Simulation summary

Formula  Symmetry  Method  DOS at the Fermi level [states/eV per atom]
NbSiC2  P63mc  PBE  0.448